[r2SCAN+U] BaCu₄TiO(PO₄)₄ in #129: mean Bader effective charge Q_B of Ba = 1.75 e, mean Bader effective charge Q_B of Cu = 1.30 e, mean Bader effective charge Q_B of Ti = 2.37 e, mean Bader effective charge Q_B of P = 3.88 e, mean Bader effective charge Q_B of O = -1.46 e
[r2SCAN+rVV10 shifted to the HSE06 gap] SbSCl₉ (trichlorosulfonium hexachloroantimonate) in #12: n(589 nm) for E ⊥ bc = 1.86, refractive index n_b at 589 nm = 2.01, index of refraction for c-polarized light (589 nm) = 2.01
[r²SCAN] LaRh₂Al₁₀ in #63: partial DOS of La 5d states at E_F per eV and La atom = 0.61, partial DOS of La 4f states at E_F per eV and La atom = 0.11, partial DOS of Rh 4d states at E_F per eV and Rh atom = 0.28, partial DOS of Al 3p states at E_F per eV and Al atom = 0.17
[HSE] BaPaO3 in Pm-3m: calculated bandgap energy = 1.46 eV
[r2SCAN+rVV10] VMoTe₄ in #187: magnetization = 0.075 T
[r²SCAN] Y₂Ti₂Fe₁₅ in #166: magnetization = 1.45 T, spin polarization at the Fermi level = -20 %
[r²SCAN] Ir₂SnSi in #59: R(450 nm) = 46 %, R(550 nm) = 49 %, R(633 nm) = 53 %, R(650 nm) = 54 %
[r2SCAN+rVV10] Rb2TlInCl6 in P21/c: shear modulus G = 6.4 GPa, E-modulus = 17.4 GPa, Poisson ratio = 0.36, density = 3.77 g/cm3, bulk modulus −V(∂P/∂V) = 18.9 GPa, universal elastic anisotropy (A_U) = 2.2
[r²SCAN] Na₂S₂O₆ (sodium dithionate) in #162: m_e* = 0.76 m_0
[HSE] (H₃O)₄(SO₄)₂·9H₂O in #8: calculated minimum direct band gap = 7.24 eV, calculated band-gap energy (incl. SOC) = 7.24 eV
[r²SCAN] La3YCo8P8 in P4/mmm: occupation n_5d per La atom = 2.2, centroid of the occupied La 5d PDOS (E_F = 0) = -3.06 eV, occupation n_4f per La atom = 0.2, centroid of the occupied La 4f PDOS (E_F = 0) = -1.88 eV, occupation n_4d per Y atom = 2.3, occupation n_3d per Co atom = 8.0
[r2SCAN+rVV10] RbNpCl₆ in #163: m_e* in the ab plane = 4.2 m_0